First-principles data

Task: estimate the SevenNet-l3i5 (machine-learned potential) result for MgCd3S4 (C2/m).
Answer: volume 20.2 Å³/atom

Task: estimate the r2SCAN result for NbMoNiAl (F-43m).
Answer: calculated band gap E_g 0.00 eV

Q: What does M06-SX give for Cd2Mg2STeSe2 (Amm2)?
A: The calculated band gap E_g is 2.08 eV.

Task: estimate the PBEsol result for CoCN2 (P6_3/mmc) (-3% (0001) biaxial strain) (remark: without LO-TO splitting).
Answer: highest Γ-point phonon frequency 1930 cm-1